{"formula": "Ba4SrTe5", "sg": "#166", "xc": "r2SCAN+D3(BJ)", "energy of formation [eV per atom]": -2.1}
{"formula": "Ni3Ag3O4", "sg": "#166", "xc": "PBEsol", "remark": "doubtful", "energy of formation [eV per atom]": -0.1}
{"formula": "W5Ru3", "sg": "#123", "xc": "MACE-MPA-0 (machine-learned potential)", "energy of formation [eV per atom]": 0.2}
{"formula": "TaVSi2", "sg": "P2/m", "xc": "LAK", "remark": "doubtful: it includes the strain energy of another functional's geometry", "energy of formation [eV per atom]": -0.2}
{"formula": "Ge5Si3", "sg": "#160", "xc": "rev-vdW-DF2", "remark": "doubtful: it includes the strain energy of another functional's geometry", "energy of formation [eV per atom]": 0.0}
{"formula": "CaPb2F6", "sg": "#71", "xc": "N12", "remark": "doubtful: it includes the strain energy of another functional's geometry", "energy of formation [eV per atom]": -3.0}
{"formula": "NaOsO3", "sg": "#167", "xc": "r2SCAN", "energy of formation [eV per atom]": -1.4}
{"formula": "HfTi2ZrO8", "sg": "#44", "xc": "MACE-MPA-0 (machine-learned potential)", "energy of formation [eV per atom]": -3.4}
{"formula": "Pd2NiAl3", "sg": "#123", "xc": "PBEsol", "energy of formation [eV per atom]": -0.8}
{"formula": "Nb2W2CN3", "sg": "#25", "xc": "PBEsol", "energy of formation [eV per atom]": -0.6}
{"formula": "V2Ru3Zn", "sg": "P4/mmm", "xc": "PET-OMAD-S (machine-learned potential)", "energy of formation [eV per atom]": -0.3}
{"formula": "LaGa3Al", "sg": "#107", "xc": "LDA", "energy of formation [eV per atom]": -0.5}